Simulation summary

SevenNet-l3i5 (machine-learned potential) run on TiRu4Al3 [I4/mmm], Co substituting for Ru, 1 in 16 finished: substitution energy = 0.15 eV
r2SCAN meta-GGA run on SnGeSb4Te8, As substituting for Te (site 1 of 4) in a sheet, 1 in 16 (remark: doubtful) finished: substitution energy = 0.90 eV
r2SCAN+D3(BJ) run on double perovskite NaMgLaWO₆ [No. 12], Sr substituting for Na (Sr_Na), 1 in 4 finished: substitution energy = -1.34 eV
MACE-MPA-0 (machine-learned potential) run on SrCeI₄ [No. 15], Lu substituting for Sr (Lu_Sr), 1 in 4 finished: substitution energy = 2.42 eV
r2SCAN meta-GGA run on Ti₃Ni₄ [No. 148], La substituting for Ti (La_Ti), 1 in 12 finished: substitution energy = 1.42 eV
MACE-MPA-0 (machine-learned potential) run on Ti₃Cu₂Al [No. 123], Pt substituting for Cu (Pt_Cu), 1 in 8 finished: substitution energy = -1.80 eV
r2SCAN meta-GGA run on Ag₃PS₄ [No. 31], Se substituting for Ag (Se_Ag) (site 1 of 2), 1 in 12 finished: substitution energy = 1.43 eV
SCAN+rVV10 run on hexagonal graphite (C), substitutional Cl (Cl_C) (site 1 of 2), 1 in 48 (remark: doubtful: the cell's symmetry or starting geometry may have kept it from a lower structure) finished: substitution energy = 9.97 eV
DFT (PBEsol) run on Sr₃CaHf₄O₁₂ [No. 6], Lu substituting for Hf (Lu_Hf) (site 2 of 2), 1 in 8 finished: substitution energy = 3.04 eV
DFT (PBEsol) run on TaPt9Ga2 [P4/mmm], Si substituting for Ga, 1 in 8 finished: substitution energy = 0.28 eV
revTPSS run on Hf4FeP [P4/mcc], As substituting for P, 1 in 4 (remark: doubtful: it includes the strain energy of another functional's geometry) finished: substitution energy = 0.47 eV
PET-OMAD-S (machine-learned potential) run on Zr₂RuGa₈ [No. 123], Sn substituting for Ga (Sn_Ga) (site 2 of 3), 1 in 32 finished: substitution energy = 0.50 eV
DFT (PBEsol) run on Pd₃Ag [No. 65], Cd substituting for Pd (Cd_Pd) (next to 4 Ag and 8 Pd), 1 in 27 finished: substitution energy = -1.01 eV
r2SCAN meta-GGA run on Zr₆RhSn [No. 200], Cu substituting for Rh (Cu_Rh), 1 in 4 finished: substitution energy = 1.23 eV
r2SCAN meta-GGA run on Cd₃SnSe₄ [No. 121], In substituting for Sn (In_Sn), 1 in 4 finished: substitution energy = -0.53 eV
r2SCAN meta-GGA run on SrLaRu₂Ge₂ [No. 99], Ga substituting for Ge (Ga_Ge) (site 1 of 2), 1 in 8 finished: substitution energy = 0.42 eV
optB86b-vdW run on CuHg₂InS₄ [No. 31], Si substituting for In (Si_In), 1 in 4 (remark: doubtful: it includes the strain energy of another functional's geometry) finished: substitution energy = 0.69 eV
HSE06 hybrid DFT run on Mg₂PdBi [No. 123], Zn substituting for Mg (Zn_Mg), 1 in 16 finished: substitution energy = 0.50 eV
r2SCAN meta-GGA run on YInSe2 [R-3m], Sn substituting for Y, 1 in 7 finished: substitution energy = 4.70 eV
SevenNet-l3i5 (machine-learned potential) run on MoAgCl6 [R-3], Ta substituting for Mo, 1 in 4 finished: substitution energy = -3.06 eV
PET-OMat-S (machine-learned potential) run on BaIrCu [No. 12], La substituting for Ba (La_Ba), 1 in 12 finished: substitution energy = -0.67 eV
DFT (PBEsol) run on Pt₃In₄ [No. 166], Cd substituting for In (Cd_In) (7-fold site), 1 in 16 finished: substitution energy = 0.42 eV
vdW-DF2 run on Ba2MgAl2As4 [P-1], Ag substituting for Mg, 1 in 4 (remark: doubtful: it includes the strain energy of another functional's geometry) finished: substitution energy = 1.51 eV
MS1 run on Sr₂As [No. 139], Bi substituting for As (Bi_As), 1 in 10 (remark: doubtful: it includes the strain energy of another functional's geometry) finished: substitution energy = 0.52 eV
DFT (PBEsol) run on WPO₅ [No. 15], S substituting for P (S_P), 1 in 4 finished: substitution energy = 4.77 eV
DFT (PBEsol) run on Hg₃ZnS₂Se₂ [No. 35], Bi substituting for Zn (Bi_Zn), 1 in 4 (remark: doubtful) finished: substitution energy = 1.80 eV
optB88-vdW run on NbVSb₄ [No. 8], W substituting for Nb (W_Nb), 1 in 6 (remark: doubtful: it includes the strain energy of another functional's geometry) finished: substitution energy = 1.61 eV
SevenNet-0 (machine-learned potential) run on cubic CdO2 [Pa-3], N substituting for O, 1 in 16 finished: substitution energy = 1.71 eV
DFT (PBEsol) run on O1-NiO₂, Co substituting for Ni (Co_Ni), 1 in 9 (remark: doubtful: it includes the strain energy of another functional's geometry) finished: substitution energy = -0.42 eV
r2SCAN meta-GGA run on Ca2Ta2O7 [C2/m], Mo substituting for Ta, 1 in 6 finished: substitution energy = 3.65 eV
HSE06 hybrid DFT run on MgNi₂O₄ [No. 63], Sn substituting for Ni (Sn_Ni), 1 in 12 (remark: doubtful: it includes the strain energy of another functional's geometry) finished: substitution energy = -2.15 eV
r2SCAN meta-GGA run on Chevrel-phase LaMo₆Se₈, Br substituting for Se (Br_Se) (4-fold site), 1 in 16 finished: substitution energy = 0.12 eV